Calculated properties

DFT (PBEsol) gives ZrTiSr$_2$O$_6$ (P4/mmm) (at 6 GPa) a mean atomic volume of 12.6 Å³ per atom. DFT (PBEsol) predicts that TiHfPb$_2$O$_6$ (P4mm) has a lowest optical phonon frequency at Γ (imaginary shown as negative) of 38.78 cm⁻¹, a direction-averaged optical dielectric constant of 6.560, a polarization-averaged long-wavelength refractive index of 2.561 and a n$_e$ − n$_o$ of -0.082.